Formula & Symmetry & Theory & Result \\
\hline
FeV$_2$Si$_2$ & No. 12 & r2SCAN & distance between the nearest iron and silicon atoms 2.16 Å; distance between the nearest vanadium and silicon atoms 2.47 Å \\
CuPd$_8$Fe$_2$ & No. 12 & r2SCAN with spin–orbit coupling & MAE density 0.67 MJ/m³; magnetocrystalline energy 0.33 meV per magnetic atom; μ₀H_K 2.5 T; κ (magnetic hardness) 1.38; upper limit of the energy product 87 kJ/m³; magnetization due to electron spin 0.66 T \\
Sn$_5$InY$_8$ & No. 82 & r2SCAN & distance between the nearest yttrium and tin atoms 3.09 Å; distance between the nearest yttrium and indium atoms 3.10 Å \\
RhRuFeGe & No. 216 & r2SCAN & Fermi-level DOS projected onto Fe 3d orbitals (per eV per Fe atom) 0.91; Fermi-level DOS projected onto Ru 4d orbitals (per eV per Ru atom) 0.27; Fermi-level DOS projected onto Rh 4d orbitals (per eV per Rh atom) 0.50; Fermi-level DOS projected onto Ge 4s orbitals (per eV per Ge atom) 0.012; Fermi-level DOS projected onto Ge 4p orbitals (per eV per Ge atom) 0.16 \\
RbCsS & No. 129 & r2SCAN+rVV10 & basal-plane hole effective mass 3.9 m_e; hole effective mass along c 2.8 m_e \\
Tl$_2$Cs$_4$O & No. 166 & HSE06 & calculated energy gap for one spin direction 0.67 eV \\
SnAsTe$_3$ & No. 160 & r2SCAN+rVV10 & imaginary dielectric function ε$_2$ (interband only) at 0.5 eV 0.55; imaginary dielectric function ε$_2$ (interband only) at 0.75 eV 39; imaginary dielectric function ε$_2$ (interband only) at 1 eV 38; imaginary dielectric function ε$_2$ (interband only) at 1.25 eV 25; imaginary dielectric function ε$_2$ (interband only) at 1.5 eV 30; imaginary dielectric function ε$_2$ (interband only) at 2 eV 37 \\
Ga$_9$MgSc$_2$ & No. 123 & r2SCAN & imaginary dielectric function ε$_2$ (interband only) at 3 eV 13; imaginary dielectric function ε$_2$ (interband only) at 5 eV 6.3 \\